DFT results

r²SCAN with HSE06's shift gives amorphous Ge30Se53S17 (remark: a learned potential made the glass; this method failed a lab check: Tauc gap, between like materials) a computed E_Tauc of 1.735 eV.

r²SCAN+rVV10 gives amorphous As0.34S0.34Se0.32 (remark: a learned potential made the glass) an optical relative permittivity ε_opt of 6.86 and a static permittivity εs of 11.0.

DFT-r2SCAN gives amorphous Fe0.67Nb0.2B0.13 (remark: a learned potential made the glass; this method failed its lab check) a phonon contribution to the thermal conductivity at 300 K of 0.79 W/(m·K).

r²SCAN+rVV10 predicts that amorphous Se0.33Te0.27As0.2Ge0.2 (remark: a learned potential made the glass) has an average Born effective charge of As of 1.01 e, an average Born effective charge of Ge of 2.31 e, an average Born effective charge of Se of -1.44 e and an average Born effective charge of Te of -0.70 e.